{"formula": "wurtzite GaN", "sg": "P63mc", "case": "B on Ga's site next to interstitial Ga, charge 0, spin 1/2, about Cs symmetry, nucleus: N with 4 Ga at 1.91 to 1.98 Å, 2.66 Å from the atom with the most spin, mean of 2 alike", "xc": "PBEsol on HSE06 geometries", "isotropic ¹⁴N hyperfine coupling a [MHz]": 4.32, "axial ¹⁴N hyperfine coupling b (A∥ = a + 2b) [MHz]": 0.59, "quadrupole coupling eQVzz/h of ¹⁴N [MHz]": -0.90, "net spin on the atom (in its Voronoi cell) [electrons]": 0.012}
{"formula": "h-BN", "sg": "P63/mmc", "case": "Al on B's site next to Be on B's site, at the measured lattice, charge 0, spin 1/2, about C1 symmetry, nucleus: N with 1 B at 1.41 Å, 1 Be at 1.59 Å and 1 Al at 1.79 Å, with the most spin", "xc": "PBEsol on HSE06 geometries", "isotropic ¹⁴N hyperfine coupling a [MHz]": 11.5, "axial ¹⁴N hyperfine coupling b (A∥ = a + 2b) [MHz]": 26.6, "quadrupole coupling eQVzz/h of ¹⁴N [MHz]": 3.87, "net spin on the atom (in its Voronoi cell) [electrons]": 0.535}
{"formula": "AlN", "case": "Zr on the Al site (Zr_Al), charge 0, spin 1/2, about Cs symmetry, nucleus: N with 3 Al at 1.85 to 1.87 Å and 1 Zr at 2.13 Å, 2.13 Å from the atom with the most spin", "xc": "PBEsol on HSE06 geometries", "isotropic ¹⁴N hyperfine coupling a [MHz]": -0.32, "axial ¹⁴N hyperfine coupling b (A∥ = a + 2b) [MHz]": 2.03, "net spin on the atom (in its Voronoi cell) [electrons]": 0.055}